Calculated properties

r2SCAN+rVV10 predicts that AuAlS2 (Ibam) has a 1L electron affinity of 2.96 eV, a layer height h from lowest to highest nucleus of 2.55 Å, a bulk layer spacing d of 4.47 Å and a shortest distance between atoms in adjacent layers of 3.45 Å.